[PBEsol] wolframite-type indium orthovanadate (P2/c), Na_{In} defect, on 1 of 4 sublattice sites: energy of substitution = 2.99 eV
[r²SCAN] Ca2MgPt4Al3 (P-4m2), Li substituting for Mg, 1 in 4: energy of substitution = 0.23 eV
[LDA] ordered V₃Sn₀.₅Ge₀.₅ (Pm-3), Ga_{Sn} defect, on 1 of 4 sublattice sites (remark: doubtful: it includes the strain energy of another functional's geometry): energy of substitution = -0.59 eV
[HSE06] La3AlO6 (Cmc21), Se substituting for O (site 3 of 4), 1 in 24: energy of substitution = 3.73 eV
[HSE06+D3(BJ)] Mo₂Se₈TaW (Imm2), vanadium incorporated on the Mo sublattice, on 1 of 4 sublattice sites (remark: doubtful: it includes the strain energy of another functional's geometry): energy of substitution = 0.15 eV
[HSE06] TiAl (P3m1), Nb substituting for Ti (site 1 of 5), 1 in 20: energy of substitution = 0.27 eV
[vdW-DF2] YCo2In (Pmma), Cd substituting for In, 1 in 8 (remark: doubtful: it includes the strain energy of another functional's geometry): energy of substitution = -0.01 eV
[PBEsol] CuGe₂Hf (P4/nmm), Y_{Hf} defect, on 1 of 8 sublattice sites: energy of substitution = 0.00 eV
[LDA] thallium tetracyanoborate (C2/c), Si_{C} defect, on 1 of 16 sublattice sites (remark: doubtful: it includes the strain energy of another functional's geometry): energy of substitution = 1.31 eV
[r2SCAN+rVV10] 2H-tantalum disulphide, As_{Ta} defect, on 1 of 8 sublattice sites: energy of substitution = 4.63 eV
[PBEsol] RuV₁₁ (C2/m), W_{V} defect (site 1 of 5), on 1 of 22 sublattice sites: energy of substitution = -0.04 eV
[PET-OMat-S (machine-learned potential)] SiTiZr (P31m), Ge_{Si} defect (next to 6 Ti and 3 Zr), on 1 of 9 sublattice sites: energy of substitution = 0.23 eV